* ZrP2S6 [R3]: r2SCAN+rVV10 effective mass of holes in the a–b plane 1.2 m_e, hole effective mass along the c axis 7.4 m_e
* gold iodide AuI3 [P-1]: r2SCAN+rVV10 mh* at 23° from [1−11] 0.18 m_e, mh* at 19° from [1−1−1] 0.92 m_e